Calculated properties

| Compound | Space group | System | Method | Remark | Formation enthalpy [eV] |
|---|---|---|---|---|---|
| Ta2YN4 | Cmcm, orthorhombic | neutral missing Y atom (v_Y), 42-atom cell, from the pure elements | MACE-MPA-0 (machine-learned potential) | - | 3.82 |
| Al2Mo4WTa | R-3m, rhombohedral | neutral missing Al atom (v_Al), 32-atom cell, from the pure elements | PET-MAD-S 1.6 (machine-learned potential) | - | 3.42 |
| Sn2AlY | P4/mmm, tetragonal | neutral H interstitial defect (H_i), 32-atom cell, from the pure elements | DFT-PBEsol | doubtful | 0.67 |
| SrSi2 | R-3m | neutral H interstitial, 24-atom cell, Si-rich | DFT-PBEsol | - | -0.01 |
| Li3LaAt6 | C2 | neutral La-on-Li antisite (site 2 of 3), 30-atom cell, from the pure elements | optPBE-vdW | doubtful: it includes the strain energy of another functional's geometry | 0.85 |
| RhNaSe2 | R-3m, rhombohedral | neutral Se antisite on the Rh site (Se_Rh), 28-atom cell, from the pure elements | r²SCAN+rVV10 | doubtful: it includes the strain energy of another functional's geometry | 2.50 |
| PdCo4Zr | F-43m, cubic | neutral C interstitial defect (C_i), 24-atom cell, from the pure elements | DFT-HSE06 | doubtful: it includes the strain energy of another functional's geometry | 1.46 |
| Sn2Al3FeY3 | P-62m, hexagonal | neutral Fe antisite on the Sn site (Fe_Sn), 27-atom cell, from the pure elements | DFT-PBEsol | - | 2.66 |
| Zn8ScMg3 | P3m1, trigonal | neutral missing Zn atom (v_Zn) (site 1 of 4), 36-atom cell, from the pure elements | DFT-HSE06 | doubtful: it includes the strain energy of another functional's geometry | 0.70 |
| HfZrV4 | F-43m | neutral Hf vacancy, 24-atom cell, from the pure elements | DFT-r2SCAN | - | 2.92 |
| V2NbTa2C5 | R-3m | neutral Nb-on-V antisite, 40-atom cell, from the pure elements | DFT-HSE06 | doubtful: it includes the strain energy of another functional's geometry | -0.43 |
| La2Pd4Ga3Al | P-4m2 | neutral Pd vacancy (site 3 of 3), 30-atom cell, from the pure elements | PET-OMAD-S (machine-learned potential) | doubtful: it relaxed to a cell whose proportions differ from the given one's by over 8% | 1.79 |
| SrMg2AuGa | I4mm | neutral Ga vacancy, 25-atom cell, from the pure elements | DFT-r2SCAN | - | 0.97 |
| Al5RhY | P4/mmm, tetragonal | neutral missing Rh atom (v_Rh), 56-atom cell, from the pure elements | vdW-DF3-opt2 | doubtful: it includes the strain energy of another functional's geometry | 3.56 |
| Mo4W2Ta3 | P-3m1, trigonal | neutral missing W atom (v_W), 36-atom cell, from the pure elements | optB88-vdW | doubtful: it includes the strain energy of another functional's geometry | 4.48 |
| FeGe2 | P42/mnm, tetragonal | neutral C interstitial defect (C_i), 24-atom cell, Ge-rich | DFT (LDA) | - | 2.98 |